Calculated properties

compound & system & method & remark & result \\
\hline
P-doped Σ9 (114)[1$\bar{1}$0] symmetric tilt grain boundary of fcc Rh & replacing the most tightly squeezed rhodium atom, one solute atom for every 1.23 nm² & r2SCAN & this method missed its lab check & dopant or impurity segregation energy, bulk Rh substitutional site as zero (negative if trapped) -0.60 eV \\
Co at the Rh/β-Si$_{3}$N$_{4}$ coincidence phase boundary, (111) plane of Rh against (0001) plane of β-Si$_{3}$N$_{4}$ & most open Rh site, solute density 1/1.56 nm⁻², coincidence cell 25:3, twist 30°, ε(Si$_{3}$N$_{4}$) = 2%, 2% & r2SCAN & not checked against measurements; an idealized interface, with no sites tried inside the Si3N4 & dopant or impurity segregation energy, bulk Rh substitutional site as zero (negative if trapped) -0.26 eV \\
aluminum at the coincidence-lattice interface of rhodium (111) with the nitrogen-terminated (111) face of TiN & solute coverage 1 atom per 1.00 nm², 16:13 coincidence cell, 13.9° rotation, TiN strained -0.4% and -0.4% & r2SCAN & not checked against measurements; an idealized interface, with no sites tried inside the TiN & ΔE$_{seg}$ for the most stable segregation site, bulk Rh substitutional reference (negative = attractive) -0.26 eV \\